Calculated properties

HfVO4 [P-421m], +1% biaxial strain in the (001) plane / GGA-PBEsol / lattice parameter along the a axis: 4.730 Å / c: 6.052 Å / ρ_calc: 7.197 g cm⁻³ / average nearest-neighbor distance ⟨d_NN⟩: 1.946 Å / d_min(Hf–first shell): 2.064 Å / maximum first-shell bond length around hafnium: 2.111 Å
CdPbTe₂ [Cm, #8] / DFT-LDA / mean carrier speed at the Fermi energy: 3.606 10⁵ m/s